DFT results

Compound  Space group  Theory  Result
lanthanum iridium platinum iodide La$_{4}$IrPtI$_{2}$  P2/m  r2SCAN+rVV10  field gradient Vzz (Ir) -15.3 ×10²¹ V/m²; field gradient's asymmetry (Ir) 0.85; quadrupole coupling size (Ir) 303 MHz; highest NQR line (Ir) 169 MHz
intermetallic La$_{7}$CoAu$_{2}$  C2/c  r²SCAN  field gradient Vzz (Au) 16.7 ×10²¹ V/m²; field gradient's asymmetry (Au) 0.37
intermetallic Sr$_{2}$IrAl  R3m  r2SCAN+rVV10  field gradient Vzz (Ir) 8.83 ×10²¹ V/m²; field gradient's asymmetry (Ir) 0.00; quadrupole coupling size (Ir) 174 MHz; highest NQR line (Ir) 87.1 MHz
intermetallic CaPtIn$_{3}$  I4mm  r²SCAN  field gradient Vzz (Pt) -12.5 ×10²¹ V/m²; field gradient's asymmetry (Pt) 0.00
intermetallic BaCa$_{3}$Pt  Pm$\bar{3}$m  r²SCAN  field gradient Vzz (Ca) -5.34 ×10²¹ V/m²; quadrupole coupling size (Ca) 5.27 MHz; highest NQR line (Ca) 1.13 MHz
intermetallic MoPt$_{14}$Cu  P4/mmm  r²SCAN  field gradient Vzz (Mo) -0.43 ×10²¹ V/m²; quadrupole coupling size (Mo) 0.228 MHz; highest NQR line (Mo) 0.068 MHz
intermetallic V$_{2}$IrPd$_{5}$  Amm2  r²SCAN  field gradient Vzz (Ir) 7.96 ×10²¹ V/m²; field gradient's asymmetry (Ir) 0.30; quadrupole coupling size (Ir) 157 MHz; highest NQR line (Ir) 79.7 MHz
KIrV2O8  C2/m  r²SCAN  field gradient Vzz (Ir) -11.9 ×10²¹ V/m²; field gradient's asymmetry (Ir) 0.66
intermetallic AuZn$_{2}$Ga$_{8}$  C2/m  r²SCAN  field gradient Vzz (Au) 3.66 ×10²¹ V/m²; field gradient's asymmetry (Au) 0.80; quadrupole coupling size (Au) 48.4 MHz; highest NQR line (Au) 26.6 MHz
intermetallic Ir$_{3}$PdAl$_{4}$  P4/mmm  r²SCAN  field gradient Vzz (Pd) 0.38 ×10²¹ V/m²
sodium iridium fluoride NaIrF$_{6}$  C2/m  r²SCAN  field gradient Vzz (Ir) 46.4 ×10²¹ V/m²; field gradient's asymmetry (Ir) 0.04
Tm5Os4Ge10  P4/mbm  r²SCAN  field gradient Vzz (Os) -10.1 ×10²¹ V/m²; field gradient's asymmetry (Os) 0.52; quadrupole coupling size (Os) 209 MHz; highest NQR line (Os) 109 MHz
intermetallic KAuIn$_{3}$  I4mm  r²SCAN  field gradient Vzz (Au) -5.69 ×10²¹ V/m²; field gradient's asymmetry (Au) 0.00
platinum rhodium telluride PtRhTe$_{4}$  P2/m  r2SCAN+rVV10  field gradient Vzz (Pt) 7.90 ×10²¹ V/m²; field gradient's asymmetry (Pt) 0.27
Hf2Rh3Ir3  Pmmm  r²SCAN  field gradient Vzz (Hf) -3.05 ×10²¹ V/m²; quadrupole coupling size (Hf) 248 MHz; highest NQR line (Hf) 47.7 MHz
intermetallic Pd$_{8}$AuSn$_{6}$  R$\bar{3}$  r²SCAN  field gradient Vzz (Au) 17.6 ×10²¹ V/m²; field gradient's asymmetry (Au) 0.00; quadrupole coupling size (Au) 232 MHz; highest NQR line (Au) 116 MHz
intermetallic CaLaIr$_{2}$Al  Imm2  r²SCAN  field gradient Vzz (Ir) -38.9 ×10²¹ V/m²; field gradient's asymmetry (Ir) 0.56; quadrupole coupling size (Ir) 767 MHz; highest NQR line (Ir) 403 MHz
intermetallic La$_{3}$Pt$_{2}$Zn$_{9}$  Immm  r²SCAN  field gradient Vzz (Pt) 26.9 ×10²¹ V/m²; field gradient's asymmetry (Pt) 0.74
barium iridium indium nitride Ba$_{2}$IrInN  P4/mmm  r2SCAN+rVV10  field gradient Vzz (Ir) -58.6 ×10²¹ V/m²; field gradient's asymmetry (Ir) 0.00
RbPtSi  Cmce  r²SCAN  field gradient Vzz (Pt) -21.2 ×10²¹ V/m²; field gradient's asymmetry (Pt) 1
intermetallic Ni$_{2}$PtZn$_{4}$  I4/mmm  r²SCAN  field gradient Vzz (Pt) 7.46 ×10²¹ V/m²; field gradient's asymmetry (Pt) 0.00
intermetallic CaIrInGa  Cmc2$_{1}$  r²SCAN  field gradient Vzz (Ir) 9.55 ×10²¹ V/m²; field gradient's asymmetry (Ir) 0.17
intermetallic Sr$_{2}$MnPt$_{2}$  Immm  r²SCAN  field gradient Vzz (Pt) -29.4 ×10²¹ V/m²; field gradient's asymmetry (Pt) 0.54
intermetallic MgNbIr$_{2}$  I4/mmm  r²SCAN  field gradient Vzz (Ir) 8.00 ×10²¹ V/m²; field gradient's asymmetry (Ir) 0.00; quadrupole coupling size (Ir) 158 MHz; highest NQR line (Ir) 78.9 MHz
intermetallic Mg$_{6}$PtAu$_{2}$  P$\bar{6}$2m  r²SCAN  field gradient Vzz (Pt) 5.25 ×10²¹ V/m²; field gradient's asymmetry (Pt) 0.00; field gradient Vzz (Au) 3.44 ×10²¹ V/m²; field gradient's asymmetry (Au) 0.00; quadrupole coupling size (Au) 45.5 MHz; highest NQR line (Au) 22.8 MHz
PtAl6Si2  P-62m  r²SCAN  field gradient Vzz (Pt) 7.78 ×10²¹ V/m²; field gradient's asymmetry (Pt) 0.00
intermetallic La$_{8}$Rh$_{2}$IrPt  P2/m  r²SCAN  field gradient Vzz (Ir) -27.4 ×10²¹ V/m²; field gradient's asymmetry (Ir) 0.35; quadrupole coupling size (Ir) 541 MHz; highest NQR line (Ir) 276 MHz
SrPtSi3  I4mm  r²SCAN  field gradient Vzz (Pt) -7.67 ×10²¹ V/m²; field gradient's asymmetry (Pt) 0.00
intermetallic Y$_{2}$PdPt  P2$_{1}$/m  r²SCAN  field gradient Vzz (Pt) -19.5 ×10²¹ V/m²; field gradient's asymmetry (Pt) 0.71
silver mercury gold iodide Ag$_{2}$HgAuI$_{6}$  P1  r2SCAN+rVV10  field gradient Vzz (Hg) -36.1 ×10²¹ V/m²; field gradient's asymmetry (Hg) 0.86; quadrupole coupling size (Hg) 338 MHz; highest NQR line (Hg) 189 MHz; field gradient Vzz (Au) -13.8 ×10²¹ V/m²; field gradient's asymmetry (Au) 0.66
intermetallic Zr$_{3}$Rh$_{2}$IrZn$_{3}$  P$\bar{6}$2m  r²SCAN  field gradient Vzz (Ir) 14.5 ×10²¹ V/m²; field gradient's asymmetry (Ir) 0.00; quadrupole coupling size (Ir) 285 MHz; highest NQR line (Ir) 143 MHz
LaPdPt  Cmcm  r²SCAN  field gradient Vzz (Pt) 25.7 ×10²¹ V/m²; field gradient's asymmetry (Pt) 0.85